Calculated properties

- ScNb3Mn8 (Cm, no. 8): r2SCAN nearest neighbours (Mn–Mn) 2.42 Å, nearest neighbours (Nb–Mn) 2.84 Å, nearest neighbours (Nb–Nb) 2.84 Å, nearest neighbours (Sc–Mn) 2.92 Å
- Sr3MgSn6 (R-3c, no. 167): r2SCAN nearest neighbours (Sn–Sn) 2.82 Å, nearest neighbours (Mg–Sn) 3.10 Å, nearest neighbours (Sr–Sn) 3.37 Å
- Cs2NpO4 (I4/mmm): r2SCAN nearest neighbours (Np–O) 1.90 Å, nearest neighbours (Cs–O) 3.12 Å
- SrPd9Sb2 (I41/amd): r2SCAN nearest neighbours (Pd–Sb) 2.66 Å, nearest neighbours (Sr–Pd) 3.39 Å